Calculated properties

Crystal  System  Theory  Remark  Result
HfCl4/hydroxylated α-Al2O3(0001), bridging OH density 15.3 nm⁻²  adsorbed without dissociation, 0.73/nm²  RPA@PBEsol//r2SCAN+rVV10  not checked against measurements  Ead (negative values indicate attraction to the surface) -2.29 eV
Si2Cl6 on α-quartz SiO2(0001) with 9.7 geminal silanols per nm²  adsorbed without dissociation, 0.70/nm²  RPBE-D3//r2SCAN+rVV10  the same calculation in r2SCAN+rVV10 missed its lab check  Ead (negative values indicate attraction to the surface) -0.42 eV
the reaction CCHCCHC* → CCHC* + CHC* on Ru(0001)  -  rev-vdW-DF2  not checked against measurements  reaction energy for separately adsorbed reactants and products 0.12 eV
amorphous InGaZnO_x (In/Ga/Zn molar ratio 3/1/2)  Zn atom (bonded to 4 O and 1 H; to 4 O without the defect; 1.84 Å from the defect) at an O vacancy holding two H (charge 0; as two H on metals; the missing O was bonded to 2 In, 1 Ga and 1 Zn; nearest metals In at 2.1 Å, In at 2.1 Å, Ga at 2.3 Å, Zn at 2.8 Å and Ga at 3.3 Å)  r²SCAN  such values missed their lab check; a learned potential made the glass; includes a lasting rearrangement of the glass  C_Q (e²qQ/h) of ⁶⁷Zn -34.2 MHz; EFG asymmetry parameter η 0.68